Computed values

amorphous HfO2 with 6.7×10¹⁴ OH/cm², reaction O-[C3H9Si]* + GaMe3 → O-GaMe2* + [C3H9Si]Me (GaMe3 = trimethylgallium) at a full inhibitor layer of (dimethylamino)trimethylsilane (bound by SiMe3(NMe2) + H* → SiC3H9* + C2H7N; 2.5 per nm²), surface cell area 1.19 nm²
functional: optB88-vdW//r2SCAN+rVV10
remark: not checked against measurements; one patch of a glass that a learned potential made
transition-state level, with the zero of energy at the separated reactants: 1.69 eV
barrier height measured from the adsorbed state: 2.40 eV
ΔE_rxn (separated reactants → adsorbed products): -0.50 eV
E(separated products) − E(separated reactants): 0.16 eV